| formula | system | functional | E_vac − E_CBM [eV] |
|---|---|---|---|
| WS2 | neutral S monovacancy in a sheet, 36-atom cell | GGA-PBE | 4.15 |